First-principles data

Within DFT (LDA), Ti3Pt4Bi4 (I-42m) is found to have a theoretical minimum vertical band gap of 0.824 eV.
Within DFT-HSE06, Hf3O8Sn (#115) is found to have a theoretical minimum vertical band gap of 4.287 eV.
benzene chromium tricarbonyl (C9H6CrO3) (#11) (under an applied pressure of 1 GPa) was studied in HSE06+D3, where its theoretical minimum vertical band gap equals 4.339 eV.
Within DFT-r2SCAN, NaS2Sc (#194) is found to have a theoretical minimum vertical band gap of 2.709 eV.